{"compound": "Sr2HfTiO6", "space_group": "I4/m", "system": "(100) surface, 11.2 Å film", "method": "LDA+U", "valence band maximum below the vacuum level [eV]": 6.3}
{"compound": "Al4GaInP6", "space_group": "C222, #21", "method": "r²SCAN", "remark": "doubtful: it includes the strain energy of another functional's geometry", "formation enthalpy [eV per atom]": -0.6}
{"compound": "Zn2Cd2MgS5", "space_group": "Cm, #8", "system": "neutral Zn on the Cd site (Zn_Cd) (site 2 of 2), 30-atom cell", "method": "PBEsol", "average nearest-neighbor outward relaxation at the defect site [angstrom]": -0.163, "largest displacement of a host atom [angstrom]": 0.164}
{"compound": "TaWN2", "space_group": "Pmm2", "system": "Ru substituting for Ta (site 2 of 2), 1 in 6", "method": "SevenNet-l3i5 (machine-learned potential)", "substitution energy E_sub [eV]": 3.3}
{"compound": "Li4Si3GeO10", "space_group": "P1, #1", "method": "LDA", "alloy formation enthalpy from the Ccc2 parent compounds Li2Si2O5 and Li2Ge2O5 [meV per atom]": 2.961}
{"compound": "AlGaN2", "space_group": "P3m1, #156", "system": "(11-20) slab, 9.5 Å film", "method": "HSE06@PBE", "theoretical minimum direct band gap [eV]": 3.466}
{"compound": "ReTiSi", "space_group": "P-62m, #189", "system": "neutral Ti vacancy (V_Ti), 27-atom cell, from the pure elements", "method": "PET-OMat-S (machine-learned potential)", "ΔEf [eV]": 3.9}
{"compound": "AlGa2PAs2", "space_group": "I-4m2, #119", "system": "(100) slab, 4.0 Å film", "method": "PBEsol", "conduction band minimum below the vacuum level [eV]": 3.8}
{"compound": "Al4NiCuCo2Ru4", "space_group": "C2/m, #12", "method": "SevenNet-l3i5 (machine-learned potential)", "atomic volume [Å³ per atom]": 13}
{"compound": "antimony trisulfide (Sb2S3)", "space_group": "R-3m, #166", "system": "I dopant on a S site (I_S) (3-fold site), 1 in 21", "method": "PBE+D3(BJ)", "a-axis length [angstrom]": 3.949, "unit-cell edge length c [angstrom]": 27.38, "average distance from the dopant site to its 3 nearest neighbors [angstrom]": 3.137, "ΔV_atom/V_atom [%]": 4.303}
{"compound": "AlHf", "space_group": "P4/mmm, #123", "system": "Nb dopant on a Hf site (Nb_Hf), 12.5% Nb", "method": "r²SCAN", "electronic density of states near the Fermi level (within about 0.4 eV) [states/eV per atom]": 0.600}
{"compound": "tantalum nitride (TaN)", "space_group": "P63/mmc, #194", "system": "(10-10) slab, 7.7 Å film", "method": "r2SCAN+SOC", "electron work function [eV]": 4.0, "observed": "TaN (phase not stated): work function = 4.3 eV (film, approximate, gate metal)"}
{"compound": "NiCuAl", "space_group": "I4mm", "system": "(110) surface, 12.3 Å film", "method": "PBEsol", "nearest-neighbor distance averaged over all atoms [angstrom]": 2.427, "vertical distance between the film's topmost and bottommost nuclei [angstrom]": 10.50, "shortest nearest-neighbor distance [angstrom]": 2.348}
{"compound": "wurtzite aluminum nitride", "space_group": "P63mc, #186", "system": "neutral Al vacancy (V_Al), under +1% of biaxial strain in the (0001) plane, 36-atom cell", "method": "AM05", "total spin magnetic moment of the cell [Bohr magnetons]": 3.001, "maximum site-projected spin moment [Bohr magnetons]": 0.413}
{"compound": "TiBeCTe", "space_group": "R3m, #160", "system": "(11-20) slab, 8.4 Å film", "method": "PBEsol", "remark": "doubtful: the cells may differ in a second way, such as a distortion that only some of them made, so their differences needn't come from the stated change", "E_surf [J m-2]": -0.8}
{"compound": "Fe3InO6", "space_group": "R3, #146", "system": "neutral Fe vacancy (V_Fe) (site 2 of 3), 40-atom cell, from the pure elements", "method": "PBEsol", "ΔEf [eV]": 1.7}
{"compound": "rock-salt HfN", "space_group": "Fm-3m", "method": "r²SCAN", "electronic density of states near the Fermi level (within about 0.2 eV) [states/eV per atom]": 0.290, "average Fermi velocity [10⁵ m/s]": 11.35}
{"compound": "rock salt barium sulfide", "space_group": "Fm-3m, #225", "system": "neutral Ba vacancy (V_Ba), 32-atom cell, S-rich", "method": "r²SCAN", "ΔEf [eV]": 3.1}
{"compound": "In5P4Sb", "space_group": "R3m, #160", "system": "(11-20) slab, 8.5 Å film", "method": "vdW-DF-cx", "remark": "doubtful: it includes the strain energy of another functional's geometry", "E_surf [J m-2]": 0.6}
{"compound": "gallium(II) sulfide (GaS)", "space_group": "R-3m, #166", "system": "atomically thin sheet, 3 layers", "method": "r2SCAN+D3(BJ)", "conduction band minimum below the vacuum level [eV]": 3.6}
{"compound": "GaInSe2", "space_group": "P3m1, #156", "system": "atomically thin sheet, 2 layers", "method": "HSE06+D3(BJ)", "valence band maximum below the vacuum level [eV]": 6.1}
{"compound": "Si5C2Ge3", "space_group": "Cm, #8", "method": "PBE", "electronic density of states near the Fermi level (within about 0.4 eV) [states/eV per atom]": 0.134}
{"compound": "CdI2-type titanium ditelluride", "system": "atomically thin sheet, 1 layer", "method": "PBE+D3(BJ)", "formation enthalpy [eV per atom]": -0.5}
{"compound": "L10 PdPt", "space_group": "P4/mmm", "system": "(101) surface, 11.2 Å film", "method": "PBEsol", "E_surf [J m-2]": 1.8}